Computed values

## KLi6IrO6 (R-3m, rhombohedral), neutral interstitial O (O(i)), 28-atom cell
r²SCAN results
DOS near EF (about ±0.4 eV): 0.172 states/eV per atom
spin polarization P close to the Fermi level: -93.64 %
total magnetization of the cell: 4 μ_B
highest spin moment of any atom: 1.080 μ_B

## ZrTiSe3Te (P3m1)
HSE06+D3(BJ) results
remark: doubtful
DOS near EF (about ±0.4 eV): 0.139 states/eV per atom

## In2BNP2 (P3m1)
vdW-DF-cx results
DOS near EF (about ±0.4 eV): 0.102 states/eV per atom

## orthorhombic Cu2GeSe3 (Imm2)
optB88-vdW results
DOS near EF (about ±0.4 eV): 0.211 states/eV per atom

## CeCo12B6 (R-3m, rhombohedral), neutral Co vacancy defect (Vac(Co)) (4-fold site), 38-atom cell
PBEsol results
DOS near EF (about ±0.4 eV): 1.050 states/eV per atom
spin polarization P close to the Fermi level: -27.31 %
total magnetization of the cell: 11.08 μ_B
highest spin moment of any atom: 0.884 μ_B

## Co2ZrSi2 (I4/mmm, tetragonal), Pt at the Co position (Pt(Co)), 1 in 10
PBEsol results
DOS near EF (about ±0.4 eV): 0.566 states/eV per atom

## Yb3GdCu8 (P-4m2, tetragonal)
r²SCAN results
remark: 4f moments left out
DOS near EF (about ±0.4 eV): 0.560 states/eV per atom
spin polarization P close to the Fermi level: 1.45 %
highest spin moment of any atom: 6.914 μ_B

## WMo5N6 (R32, rhombohedral), Sb at the Mo position (Sb(Mo)) (site 1 of 3), 1 in 20
HSE06 results
DOS near EF (about ±0.4 eV): 0.373 states/eV per atom

## Y2MnAuC (P4/mmm, tetragonal), B at the C position (B(C)), 1 in 6
SOGGA results
DOS near EF (about ±0.4 eV): 0.699 states/eV per atom
total magnetization of the cell: 0.001 μ_B
highest spin moment of any atom: 2.884 μ_B

## CdSe (C2)
PBEsol results
DOS near EF (about ±0.4 eV): 0.045 states/eV per atom

## Hf2CoAl8 (Cmmm, orthorhombic), Pb at the Al position (Pb(Al)) (site 1 of 3), 1 in 24
r²SCAN results
DOS near EF (about ±0.4 eV): 0.353 states/eV per atom

## PdAu6 (P4/mmm)
optPBE-vdW results
DOS near EF (about ±0.4 eV): 0.282 states/eV per atom

## hexagonal WC, Si at the C position (Si(C)), 25% Si
PBEsol results
DOS near EF (about ±0.4 eV): 0.252 states/eV per atom

## NbMo6 (C2/m, monoclinic)
r²SCAN results
DOS near EF (about ±0.4 eV): 0.523 states/eV per atom

## La2Pt3AgSi4 (P-4m2, tetragonal)
r2SCAN+SOC results
DOS near EF (about ±0.4 eV): 0.411 states/eV per atom

## La5Bi4Sb (Immm, orthorhombic)
vdW-DF-C09 results
DOS near EF (about ±0.4 eV): 0.218 states/eV per atom

## YPdAs (P4/nmm, tetragonal), neutral N interstitial (N(i)), 24-atom cell
PBEsol results
DOS near EF (about ±0.4 eV): 0.337 states/eV per atom

## Be17Ta2 (R-3m, rhombohedral), neutral Be on the Ta site (Be(Ta)), 38-atom cell
HSE06 results
DOS near EF (about ±0.4 eV): 0.124 states/eV per atom

## V7Ru5 (Cmmm, orthorhombic)
HISS results
DOS near EF (about ±0.4 eV): 0.768 states/eV per atom

## WTiC2 (Pmm2, orthorhombic), neutral Ti on the W site (Ti(W)), 32-atom cell
BEEF-vdW results
DOS near EF (about ±0.4 eV): 0.736 states/eV per atom

## MgYPd5P2 (P4/mmm), Ni substituting for Pd (14-fold site), 1 in 20
PBEsol results
DOS near EF (about ±0.4 eV): 0.289 states/eV per atom

## PuWC2 (Pnma)
MS0 results
DOS near EF (about ±0.4 eV): 1.277 states/eV per atom
highest spin moment of any atom: 4.186 μ_B

## D019 WCo3, Sb at the Co position (Sb(Co)), 1 in 18
r2SCAN+rVV10 results
DOS near EF (about ±0.4 eV): 0.650 states/eV per atom
spin polarization P close to the Fermi level: 12.55 %
total magnetization of the cell: 9.852 μ_B
highest spin moment of any atom: 1.075 μ_B

## Nb2CuAl3 (P63/mmc), Pd substituting for Cu, 25% Pd
HSE06 results
DOS near EF (about ±0.4 eV): 0.261 states/eV per atom